Computed values

PBE0-D3(BJ)/SMD//B3LYP-D4 run on aqueous cleavage of the In-N bond of [In(OH)3-NH2]⁻ (a cluster model of InN in an alkali) by HF with H3O⁺, extra explicit H2O: 3, etchant: 1 mol/L, preassociated, pathway: metal binds incoming ligand first (remark: this method missed its lab check; includes the metal's uptake of water; the metal may hold too few waters) finished: Gibbs energy of the reactant complex relative to the separated reactants (25 °C) = -159.5 kJ/mol, Gibbs energy of the first transition state relative to the separated reactants (In-F forms, 25 °C) = -133.3 kJ/mol, Gibbs energy of the intermediate relative to the separated reactants (with the bond whole and a new group other than water on the metal, 25 °C) = -164.3 kJ/mol, Gibbs energy of the second transition state relative to the separated reactants (In-N breaks, 25 °C) = -119.0 kJ/mol, Gibbs energy of the product complex relative to the separated reactants (25 °C) = -152.1 kJ/mol
DD-RSH-CAM run on 2H-WS2, W-site vanadium (remark: less sure for a partly filled d or f shell; this method missed its lab check) finished: transition level above valence band (0/-1) = 0.29 eV, transition level below conduction band (0/-1) = 1.33 eV
HSE06 on r2SCAN geometries run on amorphous In-Ga-Zn oxide (In:Ga:Zn = 1:4:1), metal atom (of those within 4 Å) whose 1s level changes most at an O vacancy (charge +2) (remark: such values missed their lab check; a learned potential made the glass; some sites include a lasting rearrangement of the glass) finished: size of the quadrupole coupling C_Q of ⁷¹Ga (mean over 6 sites where that is Ga) = 24.9 MHz, size of the quadrupole coupling C_Q of ⁷¹Ga (lowest of 6 sites where that is Ga) = 9.3 MHz, size of the quadrupole coupling C_Q of ⁷¹Ga (highest of 6 sites where that is Ga) = 53.6 MHz, scatter (1σ) of the size of the quadrupole coupling C_Q of ⁷¹Ga (over 6 sites where that is Ga) = 15.7 MHz
r2SCAN+rVV10//rev-vdW-DF2 run on reaction CH3NH2* → CH2NH2* + H* on Si-terminated ZrSi2(021) (axes c < a < b) (remark: the same calculation in rev-vdW-DF2 missed its lab check) finished: activation barrier from the adsorbed reactant = 1.18 eV, energy of the transition state relative to the gas-phase reactant = 0.05 eV
PBEsol ΔSCF on r2SCAN+rVV10 geometries run on bare monoclinic HfO2(001), surface Hf atom (bonded to 4 O, and to O of the adsorbate; 0.8 Å below the adsorbate-free surface's top heavy atom) beside intact adsorbed acetic acid, coverage 0.95 per nm² (remark: its lab check passed, but had no case like this; the surface is metastable, as it has a lower form; at best metastable, as a reacted form is lower; a bond of the surface opens; less sure for a transition metal in a compound) finished: core-level Hf 4f7/2 binding-energy shift (relative to the substrate's own line) = -0.14 eV
r2SCAN ΔSCF on r2SCAN+rVV10 geometries run on amorphous SiO2 with 2.1 OSiMe3 and 2.1 OH per nm², O atom (in CH2O2; bonded to H and C; donating an H bond to O) of reacted HCOOH (turned into C2H5O2 (with CH3 from the slab, on Si)), adsorbate coverage of 0.69 per nm² (remark: not checked against measurements; one small patch, and a learned potential made the glass; the surface is metastable, as it has a lower form; other products may be lower) finished: core-level O 1s binding-energy shift (relative to O bonded to H and C in gaseous HCOOH) = -3.36 eV, initial-state part of the O 1s shift (relative to O bonded to H and C in gaseous HCOOH) = -2.18 eV, final-state (screening) part of the O 1s shift (relative to O bonded to H and C in gaseous HCOOH) = -1.18 eV
ωB97X-D3(BJ) (ωB97X-V for some structures) run on the gas-phase silylation WOCl4 + SiH4 → WO(SiH3)Cl3 + HCl finished: activation entropy at 298 K and 1 bar (from separated reactants, singlet path) = -133.2 J/(mol K), zero-point contribution to the activation enthalpy (from separated reactants, singlet path) = -2.0 kJ/mol
rev-vdW-DF2 run on fragmentation of adsorbed SiH2N(CH3)2 into N(CH3)2 and SiH2 adspecies on Si-terminated NbSi2(10-12) (remark: the barrier may be too low, as DFT didn't follow the whole path) finished: N-Si distance in the transition state (breaking bond) = 2.92 Å, magnitude of the transition state's imaginary frequency (rigid slab) = 35 cm-1, net Bader charge on the adsorbate in the transition state = -0.93 e, zero-point correction to the forward barrier = -0.08 eV
HSE06 run on rock-salt MgO, Mg-site Pb, ground-state structure at each charge state q (remark: not checked against measurements) finished: change in formation energy at a hydrostatic volume change of -1.5% (charge 0) = 322 meV, change in formation energy at a hydrostatic volume change of +1.5% (charge 0) = -311 meV, change in formation energy at -2% biaxial strain in the (001) plane (charge 0) = 632 meV, change in formation energy at +2% biaxial strain in the (001) plane (charge 0) = -520 meV, change in formation energy at -1% strain under uniaxial stress along [110] (charge 0) = 139 meV, change in formation energy at +1% strain under uniaxial stress along [110] (charge 0) = -135 meV
r2SCAN run on Ni1 Si1 (Pnma), interstitial F diffusion, on the way F takes a site of Si and pushes that atom out, at the highest saddle for diffusion along [010], F next to 2 Si and 2 Ni finished: shortest F-Si distance = 1.77 Å, shortest F-Ni distance = 2.23 Å, distance of F from the nearest ideal Si site = 1.32 Å, length of F's hop = 2.83 Å
harmonic transition-state theory on optB88-vdW//rev-vdW-DF2 run on cleavage of hydrogen from surface-bound CH3CH(CH3)C(CH3)CH3, with CH3C(CH3)C(CH3)CH3 and H both staying adsorbed, on RuAl(100) terminated by aluminum (remark: the same calculation in rev-vdW-DF2 missed its lab check on barriers) finished: log10 of the forward rate constant in s⁻¹ (200 °C) = 3.8, log10 of the forward rate constant in s⁻¹ (300 °C) = 5.5, log10 of the forward rate constant in s⁻¹ (400 °C) = 6.7, log10 of the backward rate constant in s⁻¹ (300 °C, per site at unit coverages) = 7.8
HSE06 on r2SCAN geometries run on indium zinc oxide (amorphous, 1 In per 1 Zn), O atom (bonded to 4 In; 3.55 Å from the defect) at interstitial H (charge -1; as a hydroxyl; nearest metals Zn at 2.3 Å, In at 2.5 Å, In at 2.6 Å, In at 2.8 Å and In at 2.8 Å) (remark: such values missed their lab check; a learned potential made the glass; metals trap two of the electrons, and in HSE06 such forms are almost never as stable as charge +1; includes a lasting rearrangement of the glass) finished: quadrupole coupling C_Q of ¹⁷O = -3.90 MHz
r2SCAN + SOC run on MoSi2-type Zr2Pd (I4/mmm), r2SCAN structure finished: product ρλ of resistivity and mean free path (constant mean free path, along a) = 12.2 ×10⁻¹⁶ Ω m², product ρλ of resistivity and mean free path (constant mean free path, along c) = 13.9 ×10⁻¹⁶ Ω m², product ρλ of resistivity and mean free path (constant mean free path, from the conductivity's mean over directions) = 12.7 ×10⁻¹⁶ Ω m²
r2SCAN on r2SCAN+rVV10 geometries run on clean W(110), surface W atom (bonded to 10 W, and to 2 F of the adsorbate; 0.1 Å above the adsorbate-free surface's top heavy atom) beside reacted ClF3 (split into Cl (on W) and 3 × F (on W)), adsorbate coverage of 0.88 per nm² (remark: other products may be lower) finished: Bader charge of W (ground state) = 0.31 e, Bader charge of W (with the core hole, counting its charge) = -0.20 e
LAK on r2SCAN geometries run on amorphous phase of In-Ga-Zn-O with 2:1:2 cation stoichiometry, O atom (bonded to 1 In, 2 Ga and 1 Zn; 3.40 Å from the defect) at an O vacancy holding two H (charge 0; as two H on metals; the missing O was bonded to 2 In, 1 Ga and 1 Zn; nearest metals Zn at 1.9 Å, In at 2.2 Å, Ga at 2.3 Å, In at 2.6 Å and Zn at 3.1 Å) (remark: such values missed their lab check; a learned potential made the glass; includes a lasting rearrangement of the glass) finished: quadrupole coupling C_Q of ¹⁷O = -3.28 MHz
r2SCAN run on amorphous InGaZnO4 of low density (4.75 g/cm³), O atom (bonded to 2 Ga and 1 Zn; 2.83 Å from the defect) at an O vacancy holding one H (charge +1; as H on metal; the missing O was bonded to 2 In and 1 Ga; nearest metals Ga at 1.7 Å, In at 2.0 Å, In at 2.4 Å, Ga at 3.3 Å and Zn at 3.8 Å) (remark: such values missed their lab check; a learned potential made the glass; the sign means little, as η is near 1) finished: quadrupole coupling C_Q of ¹⁷O = -4.76 MHz, field-gradient asymmetry η = 0.93